DFT results

formula	symmetry	system	functional	result	expt.
GeBi$_4$Te$_7$	#164	under uniaxial strain of -2.25% in the [1$\bar{1}$00] direction, other dimensions fixed	rVV10	lowest optical phonon at the zone centre (negative if imaginary) 11.21 cm⁻¹	-
Pb3Ge2	R-3m	-	DFT-LDA	lowest optical phonon at the zone centre (negative if imaginary) 18.25 cm⁻¹	-
KAlHf2O6	P4/mmm	-	MACE-MPA-0 (machine-learned potential)	lowest optical phonon at the zone centre (negative if imaginary) -313.1 cm⁻¹	-
PbCaTi2O6	I-42m	-	SevenNet-0 (machine-learned potential)	lowest optical phonon at the zone centre (negative if imaginary) -135.3 cm⁻¹	-
InSbPAs	#25	-	PET-MAD-S 1.6 (machine-learned potential)	lowest optical phonon at the zone centre (negative if imaginary) 70.10 cm⁻¹	-
La$_2$LuAlO$_6$	#123	-	MACE-MPA-0 (machine-learned potential)	lowest optical phonon at the zone centre (negative if imaginary) -204.4 cm⁻¹	-
akimotoite (MgSiO3)	R-3	-	rigid-ion Morse (force field)	lowest optical phonon at the zone centre (negative if imaginary) 194.9 cm⁻¹	-
CrMn$_2$S$_3$	#12	-	MACE-MPA-0 (machine-learned potential)	lowest optical phonon at the zone centre (negative if imaginary) 64.54 cm⁻¹	-
SrTiO3	P4mm	at 20 GPa	DFT (PBEsol)	lowest optical phonon at the zone centre (negative if imaginary) 145.5 cm⁻¹; mean electronic relative permittivity 6.259; long-wavelength refractive index (mean over directions) 2.502; birefringence (extraordinary less ordinary index) 0.000	SrTiO3 (Pm-3m) at ambient pressure: electronic permittivity 6.2 (from n squared), refractive index 2.3853 (at 640 nm); SrTiO3 (phase not stated) at ambient pressure: size of the birefringence 0.001 (single crystal, 99% 18O-substituted, ferroelectric, approximate low-temperature maximum, zero field, rotating analyzer)
AuGaSSe	-	isolated sheet	DFT (PBE)	lowest optical phonon at the zone centre (negative if imaginary) 28.99 cm⁻¹	-
Al2PAs	R3m	-	DFT (PBEsol)	lowest optical phonon at the zone centre (negative if imaginary) 85.23 cm⁻¹; mean electronic relative permittivity 8.903	-
MoSeTe	-	isolated sheet, biaxial strain ε$_∥$ = +4.8%	DFT (PBEsol)	lowest optical phonon at the zone centre (negative if imaginary) 133.5 cm⁻¹	-
NiCoIn	P63/mmc	-	PET-OMat-S (machine-learned potential)	lowest optical phonon at the zone centre (negative if imaginary) -78.73 cm⁻¹	-
Cd$_2$BeS$_2$Se	#156	-	DFT (PBE)	lowest optical phonon at the zone centre (negative if imaginary) 29.91 cm⁻¹	-
CoFe$_2$Ni	#123	-	EAM (force field)	lowest optical phonon at the zone centre (negative if imaginary) 194.6 cm⁻¹	-
L12 Pt$_3$In	-	-	AM05	lowest optical phonon at the zone centre (negative if imaginary) 105.5 cm⁻¹	-
Sn$_3$Ge$_5$	#156	-	DFT (PBE)	lowest optical phonon at the zone centre (negative if imaginary) 30.74 cm⁻¹	-
LiInO$_2$	#129	-	SevenNet-0+D3(BJ) (machine-learned potential)	lowest optical phonon at the zone centre (negative if imaginary) 53.41 cm⁻¹	-
HfNiSi	F-43m	-0.75% biaxial strain in the (001) plane	PW91	lowest optical phonon at the zone centre (negative if imaginary) 238.5 cm⁻¹	-
BeCd2ZnSe4	Pm	-	MACE-MPA-0 (machine-learned potential)	lowest optical phonon at the zone centre (negative if imaginary) 26.30 cm⁻¹	-
VWO$_5$	#31	-	MACE-MPA-0 (machine-learned potential)	lowest optical phonon at the zone centre (negative if imaginary) 34.72 cm⁻¹	-
GeSSe	#156	with the lattice vectors of SnSSe	DFT-LDA	lowest optical phonon at the zone centre (negative if imaginary) 130.6 cm⁻¹	-
Mg$_2$GeZnO$_4$	#38	-	MACE-MPA-0 (machine-learned potential)	lowest optical phonon at the zone centre (negative if imaginary) -98.76 cm⁻¹	-
elpasolite Cs$_2$NaLaCl$_6$	-	-	DFT (PBE)	lowest optical phonon at the zone centre (negative if imaginary) -32.30 cm⁻¹; mean electronic relative permittivity 2.648; long-wavelength refractive index (mean over directions) 1.627; birefringence (extraordinary less ordinary index) 0.000	-